Computed values

RPBE//rev-vdW-DF2 run on the reaction SiH2I2* → SiH2I* + I* on Si-terminated tetragonal WSi2(112) precovered with 5.6 I per nm², 1.24 nm² cell (remark: the surface itself rearranges; the layer rearranges into a higher form than its reference, and a lower one may exist; an adsorbed state may be short-lived; the layer has a lower arrangement that the search missed; may include a further rebuilding of the surface) finished: transition-state energy relative to the separately adsorbed products = 0.84 eV
rev-vdW-DF2 run on the reaction CH3CH2OH* → CH3CHOH* + H* on Ru(0001) precovered with 11.8 F per nm², 1.02 nm² cell (remark: this method missed its lab check on clean surfaces' barriers; includes a transfer of charge that depends on the cell, and is probably overstated) finished: transition-state energy relative to the separately adsorbed products = 1.40 eV
optB88-vdW//rev-vdW-DF2 run on O2(ads) → 2 O(ads) on the Rh(211) surface with a preadsorbed MeCp coverage of 1.7 nm⁻², simulation cell of 1.78 nm² in the surface plane (remark: the same calculation in rev-vdW-DF2 missed its lab check on clean surfaces' barriers; the layer has a lower arrangement that the search missed; counts from the reactant's rearranged layer; the top may be too high, as its layer is in a higher form than the reactant's) finished: transition-state energy relative to the separately adsorbed products = 2.48 eV
r2SCAN+rVV10//rev-vdW-DF2 run on dissociation of adsorbed TiBr into adsorbed Ti and Br on the Al-terminated Al3Ti(110) surface precovered with 5.7 Al(CH3) per nm², simulation cell of 1.4 nm² in the surface plane (remark: the same calculation in rev-vdW-DF2 missed its lab check on clean surfaces' barriers; the layer rearranges into a lower form than its reference; an adsorbed state may be short-lived; the layer has a lower arrangement that the search missed; the barrier may be too high, as the path starts above the reactants' lowest state; the saddle has no imaginary mode on a rigid slab; counts from the reactant's rearranged layer; the top may be too high, as its layer is in a higher form than the reactant's; the search may have missed a lower arrangement of the layer) finished: transition-state energy relative to the separately adsorbed products = 1.07 eV